Computed values

* Co2MnGe (P4/mmm): r²SCAN unscreened free-electron (Drude) plasma energy 3.58 eV, minimum unscreened plasma energy over polarizations 3.53 eV, lowest plasmon frequency 18.85 eV, opaque-surface solar absorptance α_sol 48 %, visible light transmittance of a 10 nm film 21 %, width of the hyperbolic region 0.00 eV
* CePdSn (Pnma): r²SCAN mean interband ε″ (800–2500 nm) 25
* NbMoIrPt (Pmmm): r²SCAN average Bader volume per Nb atom 12.1 Å³, average Bader volume per Mo atom 13.6 Å³, average Bader volume per Ir atom 17.9 Å³, average Bader volume per Pt atom 17.9 Å³
* Ba2BN2H (Pnma): r2SCAN shifted to the HSE06 gap direct optical absorption onset E_onset at 1 μm⁻¹ 3.81 eV, calculated energy difference ΔE (absorption onset minus band gap) 0.39 eV, direct optical absorption onset E_onset at 10 μm⁻¹ 3.93 eV, direct absorption coefficient at 589 nm 0.00 per μm, ideal solar cell efficiency for a 0.5 μm thick absorber with direct absorption only 0.3 %
* Sc2PtAlS (P4/nmm): r²SCAN absorption cross section per particle volume (C_abs/V) for a small sphere immersed in water, 400 to 700 nm 23 μm²/μm³, absorption cross section per particle volume (C_abs/V) for a small sphere immersed in water, 700 to 1350 nm 7.0 μm²/μm³
* Y2Pt6ZnB (R-3m): r²SCAN 2p orbital population per B atom (occupied states) 2.7, boron 2p band centre (filled states only, Fermi level at zero) -5.29 eV
* Zr4NiC3 (P63/mmc): r²SCAN optical reflectivity R at 450 nm 46 %, optical reflectivity R at 550 nm 52 %, optical reflectivity R at 633 nm 57 %, optical reflectivity R at 650 nm 57 %
* Sr2CrTiO6 (C2/m): r2SCAN+U bulk modulus B 188 GPa
* Ca2AuIn8 (P4/mmm): r²SCAN avg. Bader charge (Ca) 1.30 e, avg. Bader charge (Au) -1.10 e, avg. Bader charge (In) -0.19 e
* KTi(CO3)(PO4) (P21): r2SCAN shifted to the HSE06 gap direct optical absorption onset E_onset at 1 μm⁻¹ 4.70 eV, calculated energy difference ΔE (absorption onset minus band gap) 0.04 eV, direct optical absorption onset E_onset at 10 μm⁻¹ 4.91 eV, direct absorption coefficient at 589 nm 0.00 per μm, ideal solar cell efficiency for a 0.5 μm thick absorber with direct absorption only 0.0 %
* BaAg2SeS (I4cm): r2SCAN+rVV10 minimum Ag–S interatomic distance 2.52 Å, minimum Ag–Se interatomic distance 2.72 Å, minimum Ba–S interatomic distance 3.04 Å
* ordered W0.5Mo0.5Pt (Pmm2): r²SCAN 44 component of the elastic stiffness tensor in Voigt notation 149 GPa, 55 component of the elastic stiffness tensor in Voigt notation 132 GPa, 66 component of the elastic stiffness tensor in Voigt notation 122 GPa